At the OFR2 level, Hf2CrN3 in P-3m1 shows an electronic density of states near the Fermi level (within about 0.4 eV) of 0.282 states/eV per atom, a spin polarization ratio near the Fermi energy of -30.17 % and a largest atomic spin magnetic moment of 2.226 μB. According to DFT (r2SCAN), Li$_3$Ag$_3$Au$_5$ in Cm, No. 8 has an electronic density of states near the Fermi level (within about 0.4 eV) of 0.247 states/eV per atom and a mixing energy relative to Li$_3$Au$_8$ and Li$_3$Ag$_8$ in the C2/m structure of -42.00 meV atom⁻¹. At the r²SCAN+SOC level, a Sn-on-As substitution in BaTaRuAs$_2$ in I$\bar{4}$m2, No. 119 (on 1 of 10 sublattice sites) shows an electronic density of states near the Fermi level (within about 0.4 eV) of 0.465 states/eV per atom. According to r²SCAN+rVV10, a neutral vacant Ag site (5-fold site) in Ca$_2$Ag$_3$Ga$_4$Al in P$\bar{4}$m2, No. 115 (pure-element reservoirs, 30-atom supercell) has a formation enthalpy of 0.87 eV. At the DFT (r2SCAN) level, a Zn-on-Al substitution in In$_2$Al$_2$As$_3$Sb in Amm2, No. 38 (Zn doping level: 25%) shows a theoretical largest energy gap near the Fermi level of 0.240 eV and a theoretical HOMO-LUMO gap of 0.000 eV. According to r²SCAN+rVV10, a W-on-Ti substitution in ZrTiSe$_4$ in P2/m, No. 10 (on 1 of 4 sublattice sites) has an electronic density of states near the Fermi level (within about 0.4 eV) of 0.373 states/eV per atom. According to DFT (r2SCAN), a neutral Ru-on-Bi antisite in Zr$_6$RuBi$_2$ in P31m, No. 157 (pure-element reservoirs, 27-atom supercell) has a formation enthalpy of 1.39 eV. At the v2-sregTM level, the Mg$_2$Pt$_3$Al(010) surface in Cmmm, No. 65 (d$_{slab}$ = 12.3 Å) shows a work function φ of 4.58 eV. At the hybrid DFT (HSE06) level, the IrCo$_2$Al(110) surface in P4/mmm, No. 123 (d$_{slab}$ = 5.5 Å) (remark: doubtful: it includes the strain energy of another functional's geometry) shows a surface energy σ of 0.30 J/m². At the hybrid DFT (HSE06) level, Y2RhPd in Fm-3m shows a theoretical band gap of 0.00 eV. According to DFT (r2SCAN), a neutral vacant Zr site (site 2 of 2) in Zr$_2$TiMo$_3$N$_6$ in P312, No. 149 (36 atoms/cell) has an electronic density of states near the Fermi level (within about 0.4 eV) of 0.382 states/eV per atom. According to hybrid DFT (HSE06), a neutral Ni-on-Ca antisite in CaNiSi3 in I4mm (25-atom cell) has an electronic density of states near the Fermi level (within about 0.4 eV) of 0.267 states/eV per atom. At the BEEF-vdW level, a Hf-on-Nb substitution in LaNb$_2$Fe$_9$ in C2/m, No. 12 (on 1 of 6 sublattice sites) (remark: doubtful: it includes the strain energy of another functional's geometry) shows a ΔE$_{sub}$ of -0.77 eV. At the DFT (r2SCAN) level, a slab cut parallel to the (001) plane of Sc$_2$NiAl$_4$Si$_2$ (about 9 Å thick, orientation given in the ordered crystal's axes, with lutetium in place of the outermost scandium) (remark: doubtful) shows a work function φ of 2.83 eV. According to DFT (r2SCAN), the body-centered tetragonal gallium(110) surface (d$_{slab}$ = 18.0 Å) has an electronic density of states near the Fermi level (within about 0.2 eV) of 0.374 states/eV per atom. According to hybrid DFT (HSE06), a W-on-Sn substitution in Cu3Au-type Pt$_3$Sn (on 1 of 8 sublattice sites) has an electronic density of states near the Fermi level (within about 0.4 eV) of 0.279 states/eV per atom.